Crystal, Space group, System, Method, Remark, Result
rhombohedral Al2 S1 Se1, R3m, "two-dimensional (2D) nanosheet, 4 layers", PBEsol+D3, -, cleavage energy 0.30 J/m2
zinc blende AlAs, -, "neutral Al_i center, 32-atom cell", GGA-PBEsol, -, maximum host-atom displacement 0.201 angstrom
orthorhombic As1 Nb3 P2(010) surface, Imm2, 5.1 Å film, AM05, -, density of states within about 0.2 eV of the Fermi energy 0.927 states/eV per atom
monoclinic Ge1 N2 O1 Si1, P21, -, GGA-PBE, -, low-frequency dielectric constant 6.9
monoclinic Ge2 Mo1 Si4 W2(010) surface, C2/m, 9.1 Å film, r²SCAN, -, density of states within about 0.2 eV of the Fermi energy 0.443 states/eV per atom
tetragonal lanthanum ruthenium silicide LaRu2Si2(100) surface, I4/mmm, 4.2 Å film, r²SCAN, -, density of states within about 0.2 eV of the Fermi energy 0.728 states/eV per atom
monoclinic scandium aluminum nitride Sc5AlN6(100) surface, C2/m, 13.4 Å film, GGA-PBEsol, doubtful: it includes the strain energy of another functional's geometry, specific surface energy 1.25 J/m2
monoclinic Mn2IrPt intermetallic, C2/m, -, r²SCAN, not the ground state, density of states within about 0.4 eV of the Fermi energy 0.839 states/eV per atom; spin polarization ratio near the Fermi energy 33.16 %; largest atomic spin magnetic moment 3.421 μ_B